{"compound": "CaBiAsO6", "space_group": "P312", "method": "DFT (PBEsol)", "formation energy from the elements [eV atom⁻¹]": -1.61}
{"compound": "IrRh7", "space_group": "Fm-3m", "method": "optB86b-vdW", "formation energy from the elements [eV atom⁻¹]": -0.01}
{"compound": "InGaBP3", "space_group": "Cm", "method": "RPA@r2SCAN", "formation energy from the elements [eV atom⁻¹]": -0.27}
{"compound": "CoSn", "space_group": "P2_1/m", "measured": "CoSn (P6/mmm): formation enthalpy -30.1 kJ/mol (298 K)", "method": "optPBE-vdW", "formation energy from the elements [eV atom⁻¹]": 0.08}